DFT results

compound & symmetry & system & method & result \\
\hline
Tl$_{2}$NbV$_{5}$O$_{16}$ & P2$_{1}$/m, monoclinic & - & DFT-r2SCAN & crystal density 4.65 g cm⁻³; decomposition energy (negative if stable) 23 meV/atom; atomisation energy per atom 5.69 eV/atom \\
SrAgTiTaO$_{6}$ & P2$_{1}$, monoclinic & spin-unpolarized & DFT-r2SCAN & crystal density 7.15 g cm⁻³; atomisation energy per atom 6.28 eV/atom \\
Ca2PbSnSi2O10 & P21 & - & DFT-r2SCAN & crystal density 4.83 g cm⁻³; decomposition energy (negative if stable) 72 meV/atom; atomisation energy per atom 5.48 eV/atom \\
NaSr$_{5}$Ni$_{8}$Zn$_{2}$Si$_{2}$ & P$\bar{3}$m1, trigonal & - & r²SCAN+rVV10 & crystal density 4.73 g cm⁻³; decomposition energy (negative if stable) 20 meV/atom; atomisation energy per atom 3.78 eV/atom; total DOS at the Fermi energy 0.55 per eV per atom \\
Ba$_{2}$V$_{2}$Te$_{2}$O$_{11}$ & P2$_{1}$/m, monoclinic & - & DFT-r2SCAN & crystal density 4.83 g cm⁻³; decomposition energy (negative if stable) 2 meV/atom; atomisation energy per atom 5.24 eV/atom \\
LiSn$_{4}$Se$_{8}$ & C2/m, monoclinic & - & DFT-r2SCAN & crystal density 5.38 g cm⁻³; decomposition energy (negative if stable) 27 meV/atom; atomisation energy per atom 3.21 eV/atom; total DOS at the Fermi energy 0.25 per eV per atom \\
KBaVO$_{4}$ & Pnma, orthorhombic & - & DFT-r2SCAN & crystal density 4.07 g cm⁻³; decomposition energy (negative if stable) -27 meV/atom; atomisation energy per atom 5.58 eV/atom \\
Ba$_{3}$HfTi$_{2}$N$_{6}$ & C2/m, monoclinic & - & DFT-r2SCAN & crystal density 6.42 g cm⁻³; decomposition energy (negative if stable) 8 meV/atom; atomisation energy per atom 5.75 eV/atom \\